DFT results

Task: estimate the rev-vdW-DF2//r2SCAN+rVV10 result for bis(tert-butylimido)bis(dimethylamido)molybdenum adsorbed on a full inhibitor layer of acetylacetone (enol) (bound by Hacac → C5H7O2* + ½ H2; 3.3 per nm²), less one molecule per cell, on pristine Mo(110) (slab cell with a surface area of 1.54 nm²) (remark: not checked against measurements).
Answer: energy of molecular adsorption, with negative values meaning bound -0.78 eV

Q: What does rev-vdW-DF2//r2SCAN+rVV10 give for the reaction BH3(g) + H* → BH2* + H2(g) (exchange with a surface group; the two bonds swap partners) at a surface Si atom on (110) face of silicon capped with hydrogen atoms (lateral cell area of 1.25 nm²) (remark: not checked against measurements)?
A: The energy of adsorption before reaction, with negative values for bound states is -0.78 eV, the reaction energy with both reactants and products at infinite separation is 0.01 eV, the reaction energy from separated reactants to adsorbed products, before desorption is -0.04 eV and the desorption energy of the volatile product is 0.05 eV.